Formula	Method	Remark	Bond dissociation energy at 0 K [eV]
gas-phase dissociation SnMeCl2 → SnMeCl + Cl	B2GP-PLYP-D3(BJ)//ωB97X-D3(BJ)	not checked against measurements	2.44
cleavage of the MoO(NH2)–NH2 bond in gas-phase MoO(NH2)2	B2GP-PLYP-D3(BJ)//ωB97X-D3(BJ)	not checked against measurements; a ground state's spin is unsure	3.73